First-principles data

formula; symmetry; system; method; remark; result
Si(100) (2×1) reconstructed surface with every dimer atom capped by one H; -; reaction Si-H* + SiH3(NSi2H6) → Si-SiH3* + disilazane, simulation cell cross-section 1.18 nm²; ωB97M-V//r²SCAN+rVV10; not checked against measurements; "reaction energy from the separated reactants to the adsorbed products -0.07 eV; ΔE_rxn (separated reactants → separated products) 0.29 eV; energy required to desorb the gaseous product 0.36 eV"
*Ti(NH3)F2 → *Ti(NH2)F2 + *H on the N/Ti-terminated TiN(100) facet; -; -; harmonic transition-state theory on rev-vdW-DF2; "this method missed its lab check on barriers; the barrier may be too low, as DFT didn't follow the whole path"; "log10 kf(200 °C) in s⁻¹ 6.8; log10 kf(300 °C) in s⁻¹ 7.8; log10 kf(400 °C) in s⁻¹ 8.4; common logarithm of the rate constant of the back reaction in s⁻¹ per site, at 300 °C and unit coverages 6.4"
InGaZnO4 with an amorphous structure; -; "Ga atom (neighbours O at 1.81, 1.85 and 1.87 Å; nearest metal Ga at 3.10 Å; 1.8 Å from the defect) with the most spin in its sphere at an O vacancy (charge +1; the missing O was bonded to 1 In, 1 Ga and 2 Zn; nearest metals Ga at 1.8 Å, Zn at 2.1 Å, Zn at 2.1 Å, In at 2.7 Å and In at 3.2 Å)"; HSE06 on r²SCAN geometries; "not checked against measurements; a learned potential made the glass; this method's Ga and In couplings were 30 to 70% too small in two measured radicals; the isotropic part lacks core polarization; this form is never the stable one in HSE06"; "Fermi contact term of the ⁶⁹Ga nucleus 1239 MHz; ⁶⁹Ga hyperfine tensor eigenvalue closest to zero 1181 MHz; principal ⁶⁹Ga hyperfine coupling constant of intermediate magnitude 1184 MHz; principal ⁶⁹Ga hyperfine coupling constant of largest magnitude 1351 MHz"
short-circuited metal-ferroelectric-metal capacitor of P4mm KNbO3(001) with MoO2-terminated SrMoO3(001) as the metal; -; 17 cation planes thick, ending in KO, cubic perovskite SrMoO3 strained to fit the film, abrupt single-domain model, at the interface that the polarization points away from; r²SCAN+rVV10; not checked against measurements; "interlayer spacing between the last cation layer of the film and the first electrode layer 2.06 Å; buckling of the first electrode layer 0.13 Å; QTAIM charge per unit area on the closer half of the electrode 1.31 e/nm²; avg. Bader charge, outermost film O -1.09 e; signed distance from the film's outermost cation plane to its outermost oxygen atom (outward positive) 0.10 Å"
hydroxylated ZrO2(-111) in the monoclinic phase, with 4.5 bridging OH/nm²; -; "reaction [C6H5N]H* + Ru(EtCp)2 → [C6H5N]Ru(EtCp)* + EtCpH (Ru(EtCp)2 = bis(ethylcyclopentadienyl)ruthenium) at a full inhibitor layer of aniline (bound by aniline + OH* → C6H6N* + H2O; 2.3 per nm²), less one molecule per cell,, simulation cell cross-section 1.33 nm²"; HSE06-D3(BJ)//r²SCAN+rVV10; not checked against measurements; "apparent barrier (transition state vs. separated reactants) 1.88 eV; barrier height measured from the adsorbed state 3.33 eV; reaction energy from the separated reactants to the adsorbed products 1.36 eV; ΔE_rxn (separated reactants → separated products) 0.90 eV"
MoOBr4* → MoOBr3* + Br* on the Si-terminated (10-11) surface of hexagonal MoSi2; -; -; harmonic transition-state theory on RPBE//rev-vdW-DF2; the surface itself rearranges; "log10 kf(200 °C) in s⁻¹ 12.6; log10 kf(300 °C) in s⁻¹ 12.6; log10 kf(400 °C) in s⁻¹ 12.6; common logarithm of the rate constant of the back reaction in s⁻¹ per site, at 300 °C and unit coverages 4.5; log10 of the reaction probability per incident gas molecule at 300 °C 0.0"
BN; F-43m; interstitial Cl, in the lowest form on its migration path; PBEsol; not checked against measurements; "lowest principal value of the defect elastic dipole, q = +1, Fermi energy at the valence-band maximum (expansion positive) 35.9 eV; middle eigenvalue of the elastic dipole tensor, charge state +1, EF at the valence band maximum (positive for lattice expansion) 37.9 eV; maximum eigenvalue of the elastic dipole tensor Pij for q = +1 and EF = E_VBM (positive = expansive) 69.2 eV"
gaseous CoH(CO)3; -; name: tricarbonylhydridocobalt; CCSD(T)//ωB97X-D3(BJ); "not checked against measurements; a large triples correction"; "vertical ionisation energy (VIE) 7.96 eV; adiabatic IP 7.82 eV"
hydroxylated hexagonal La2O3(0001) (10.0 OH/nm²); -; "O atom (in ClMoO2; bonded to Mo, and to La of the surface; accepting an H bond from O) of the adsorbed product of the step O-H* + MoO2Cl2 → O-MoO2Cl* + HCl, surface coverage 0.83 nm⁻²"; PBEsol ΔSCF on r²SCAN+rVV10 geometries; "its lab check passed, but had no case like this; one of several forms of this termination; the surface is metastable, as it has a lower form; the substrate's O line converged slowly; the product may have lower forms; a little less sure, as it converged slowly"; XPS chemical shift of O 1s from the substrate component 2.00 eV
lone yttrium atom on a free-standing one-layer GaS membrane with one missing S atom in the top face; -; adsorption site on approach from below; r²SCAN+rVV10; this method missed its lab check; height relative to the layer mid-plane (negative below) -3.59 Å
gaseous Pt(OH)⁻; -; singlet, anion of: hydroxoplatinum; r²SCAN-D4//ωB97X-D3(BJ); -; electronic energy of the triplet state with respect to the singlet state 0.35 eV
aqueous cleavage of the Si-Si bond of SiH2(OH)-SiH2PH2 (a cluster model of phosphorus-doped silicon) by HF2⁻; -; with 3 extra explicit water molecules and 1 M etchant, via an associative route; r²SCAN-D4/SMD//B3LYP-D4; "this method missed its lab check; the change with temperature is unreliable"; log10 of the Eyring rate constant per bond (s⁻¹) at 80 °C and 1 M etchant 1.6
decomposition of surface-bound RuCl2(CO) to RuCl2* and CO* on Ru/Si-terminated CsCl-type RuSi (110); -; -; rev-vdW-DF2; this method missed its lab check; forward activation barrier from the adsorbed reactant 0.99 eV
B-substituted wurtzite Al0.67Sc0.33N (2.08% cation-site substitution); -; fully relaxed, single Al31Sc16BN48 SQS, single domain; r²SCAN; not checked against measurements; "piezoelectric tensor element e33 2.59 C/m²; piezoelectric tensor element e31 -0.72 C/m²; piezoelectric tensor element e15 -0.23 C/m²; effective e31 of a clamped film -2.33 C/m²"
O–Cl pair (neutral atoms, isolated); -; pair energy minus the sum of the isolated-atom energies, lowest state found; scalar-relativistic ωB97M-V; not checked against measurements; "interaction energy at a separation of 0.8 Å 68.44 eV; interaction energy at a separation of 0.9 Å 35.70 eV; interaction energy at a separation of 1 Å 17.44 eV; interaction energy at a separation of 1.1 Å 7.358 eV; interaction energy at a separation of 1.2 Å 1.894 eV; interaction energy at a separation of 1.3 Å -0.949 eV"
aqueous conversion of [Cr(HPO4)(H2O)5]⁺ (octahedral, quartet, ligand bound by 1 phosphoryl O, protonated at phosphoryl O) to [Cr(H2PO4)(OH)(H2O)4]⁺ (octahedral, quartet, ligand bound by 1 phosphoryl O, protonated at phosphoryl O ×2); -; "balanced by liquid water; ligand, in any protonation state: phosphate"; r²SCAN-D4/SMD//B3LYP-D4 with no outer waters; not checked against measurements; ΔG°(25 °C) -2.5 kJ mol⁻¹
polar orthorhombic (Pca21) ZrO2 with Ca on 3.12% of the cation sites and compensating vacancies on 1.56% of the O sites; -; (111) film at -2% biaxial strain, one quasi-random Zr31CaO63 cell, uniform polarization reversal with oxygen crossing the cation planes, through Pbcm; r²SCAN+rVV10; not checked against measurements; "activation barrier for ferroelectric switching 118.5 meV per formula unit; E_reversed − E_initial (dopants fixed in place) 0.4 meV per formula unit; spontaneous polarisation along c, taken as half the switched charge 63.7 μC/cm²; spontaneous polarization along the film normal 38.0 μC/cm²"
interstitial H in amorphous In-Ga-Zn oxide (In:Ga:Zn = 1:1:2); -; Fermi level at the conduction band minimum, against ½H2; r²SCAN; "a learned potential made the glass; not checked against measurements"; "inter-sample standard deviation of the defect formation energy at its most stable site, charge +1 0.14 eV; standard deviation across samples of the formation energy at the most stable site in charge state -1 (hydride only for charge -1) 0.19 eV"
AlTi; P4/mmm; L10 structure, in tension along [001], other stresses relaxed; RPBE; past the first instability in r2SCAN; "tensile stress (true) at 35% extension 26.5 GPa; tensile stress (true) at 37.5% extension 26.5 GPa; tensile stress (true) at 40% extension 26.3 GPa; tensile stress (true) at 42.5% extension 25.9 GPa"
gas-phase dissociation AlMe2(CH2Ph)⁺ → AlMe2 + CH2Ph⁺; -; -; ωB97M-V//ωB97X-D3(BJ); not checked against measurements; dissociation energy at 0 K 2.78 eV
aminated (001) surface of monoclinic HfO2 with 3.8 bridging NH2 and 3.8 bridging OH groups per nm²; -; "surface O atom (bonded to H and 2 Hf; donating an H bond to O; 0.9 Å below the surface's top heavy atom; one of 4 alike)"; PBEsol ΔSCF on r²SCAN+rVV10 geometries; "its lab check passed, but had no case like this; the surface is metastable, as it has a lower form"; "O 1s XPS binding energy on the vacuum scale with single-line experimental calibration 535.74 eV; XPS chemical shift of O 1s from the substrate component 0.93 eV"
gas-phase dissociative electron attachment e⁻ + GaMe(SH) → GaMe + SH⁻; -; -; ωB97M-V//ωB97X-D3(BJ); not checked against measurements; reaction threshold energy from thermochemistry at 0 K -0.29 eV
Si2N2O; Cmc21; P on Si's site next to interstitial H, charge 0, C1 symmetry, local vibrational mode: the 4th highest of 4, mainly a stretch of N-P, in a phonon gap; r²SCAN; -; "fraction of the mode's kinetic energy on one N atom 1.71 Å from the defect P atom 0.38; fraction of the mode's kinetic energy on one N atom 1.70 Å from the defect P atom 0.23; fraction of the mode's kinetic energy localized on the defect's P atom 0.11"
amorphous InGaZnO_x (In/Ga/Zn molar ratio 4/1/1); -; O atom (neighbours Ga at 1.81 Å (which has 4 O), Ga at 1.87 Å (4 O), Zn at 1.95 Å (4 O)), quenched sample no. 2, free of defects, convolved with a 1 eV broadening function, energies calibrated on the observed peak of ZnO; r²SCAN with half a core hole; "such values missed their lab check; a learned potential made the glass"; "photon energy at which the O K-edge absorption cross section first reaches 0.25 Mb 533.05 eV; O K-edge XAS intensity-weighted average energy (IWAE, 528–548 eV) 539.19 eV; photon energy hν of the single maximum in the O K-edge photoabsorption cross-section 536.7 eV"
gas-phase proton-transfer reaction IrF6 + CH3OH → Ir(CH3O)F5 + HF; -; -; r²SCAN-D4//ωB97X-D3(BJ); "the same calculation in ωB97M-V missed its lab check on transition metals' reaction enthalpies; strong spin-orbit coupling is left out"; ΔHr(T = 298 K) -60.3 kJ mol⁻¹
(0001) surface of ruthenium carrying 6.0 Cl per nm² on the terrace; -; etch step *RuCl + *Cl → RuCl2(g) (the Ru is an adatom, and takes Cl from the terrace), 1.01 nm^2 surface supercell; r²SCAN+rVV10; -; Bader charge of the reacting Cl atom in the activated complex -0.47 e
Rh(cyclo[CCHCHCHCH])(CO)2 surface species on (211)-oriented rhodium; -; -; rev-vdW-DF2; this method missed its lab check; energy of formation from Rh(s), CH4(g), H2O(g) and H2(g) 6.04 eV
NiSi; Pnma; Cl at a vacancy trap on the Ni sublattice, Cl coordination: 5 Ni + 1 Si, one Si atom shifted from Si site to Ni site; r²SCAN; -; "Bader charge on Cl -0.58 e; Bader atomic volume of chlorine 15.6 Å3"
atomic F adsorbed on α-cristobalite SiO2(101) with 4.9 OCH3 per nm²; -; coverage 0.61 per nm², reacted: HF (with H from the surface, unbound); rev-vdW-DF2//r²SCAN+rVV10; "not checked against measurements; other products may be lower"; reactive adsorption energy relative to the gas-phase molecule (negative = exothermic) -2.29 eV
stack of Al2O3 on GaN(0001); -; interface (2): Al2O3/GaN, GaN surface orientation (000-1), N-face; HISS; "one small model of the interface; the same calculation in HSE06 missed its lab check"; "VBO (VBM of GaN minus VBM of amorphous Al2O3) 1.71 eV; height of the amorphous Al2O3 conduction band edge above that of GaN 0.74 eV"
NbRh; P2/m; r2SCAN structure, axes b < a < c; r²SCAN + Boltzmann transport with a constant mean free path; "not checked against measurements; the lattice has imaginary phonons at 295 K in one or more functionals"; "three-axis-averaged transverse orbital Δρ/ρ(0) at Bℓ = 100 T nm (ℓ the mean free path) 1.9 %; three-axis-averaged transverse orbital Δρ/ρ(0) at Bℓ = 1000 T nm (ℓ the mean free path) 47 %; longitudinal Lorentz-force magnetoresistance Δρ/ρ0 (three-axis mean, B × mean free path = 100 T nm) 0.74 %; longitudinal Lorentz-force magnetoresistance Δρ/ρ0 (three-axis mean, B × mean free path = 1000 T nm) 16 %"
Cu(111): NHNH* → 2 NH*; -; -; harmonic transition-state theory on optB88-vdW//rev-vdW-DF2; the same calculation in rev-vdW-DF2 missed its lab check on barriers; "log10 kf(200 °C) in s⁻¹ 5.8; log10 kf(300 °C) in s⁻¹ 7.0; log10 kf(400 °C) in s⁻¹ 7.9; common logarithm of the rate constant of the back reaction in s⁻¹ per site, at 300 °C and unit coverages -1.0; log10 of the reaction probability per incident gas molecule at 300 °C -2.2"